DFT results

According to HSE06+D3(BJ), NbW3S5Te3 (space group P3m1) has a density of states within about 0.4 eV of the Fermi level of 0.213 states/eV per atom.
According to r2SCAN meta-GGA, La3Au3Al4Ga2 (space group Cm) (strained +3.6% in shear between [001] and [010]) has a density of states within about 0.4 eV of the Fermi level of 0.478 states/eV per atom, an energy relative to the unstrained cell of 2.243 meV/atom and a shear stress of 0.932 GPa.
At the DFT-LDA level, HfGeSe4 (space group I41/a) shows a density of states within about 0.4 eV of the Fermi level of 0.300 states/eV per atom.
At the r2SCAN meta-GGA level, Y3Cu4Ge4 (space group Immm) shows a density of states within about 0.4 eV of the Fermi level of 0.218 states/eV per atom, a shear modulus (Hill average) of 73.52 GPa, a Young's modulus (Hill average) of 179.3 GPa, a Poisson's ratio (Hill average) of 0.219, a longitudinal speed of sound in a polycrystal of 5.404 km/s and a transverse speed of sound in a polycrystal of 3.240 km/s.
At the HISS level, Ba6Bi3N2 (space group I4/mmm) (remark: doubtful: it relaxed to a cell whose proportions differ from the given one's by over 8%) shows a density of states within about 0.4 eV of the Fermi level of 0.494 states/eV per atom.
At the MS-PBEl level, R-phase NiTi (space group P-3) (uniaxial strain ∥ [0001]: +1%) shows a density of states within about 0.4 eV of the Fermi level of 1.077 states/eV per atom.
At the BEEF-vdW level, Co4Si (space group I4/m) (moments aligned in the same direction) shows a density of states within about 0.4 eV of the Fermi level of 1.240 states/eV per atom, a spin polarisation near the Fermi level of -53.83 % and a largest spin moment on one atom of 1.241 μB.
At the r2SCAN+D3(BJ) level, TaW3S5Te3 (space group P3m1) shows a density of states within about 0.4 eV of the Fermi level of 0.211 states/eV per atom.
At the BLYP level, Pd2B (space group I4/mcm) (at the lattice parameters of Co2B) shows a density of states within about 0.4 eV of the Fermi level of 0.330 states/eV per atom.
According to LAK, WMnFeGa (space group P4222) (10 GPa) has a density of states within about 0.4 eV of the Fermi level of 0.298 states/eV per atom.
At the HSE12s level, BaCa3Rh6Cu2 (space group R3m) (uniaxial strain ∥ [0001]: -1.2%) shows a density of states within about 0.4 eV of the Fermi level of 0.580 states/eV per atom, an energy relative to the unstrained cell of 1.043 meV/atom and a uniaxial stress, positive in tension of -1.559 GPa.
At the DFT (PBEsol) level, Fe3AlGe2 (space group P6/mmm) (spin-paired calculation) shows a density of states within about 0.4 eV of the Fermi level of 1.563 states/eV per atom and an energy relative to the ferromagnetic start of 230.3 meV per Fe atom.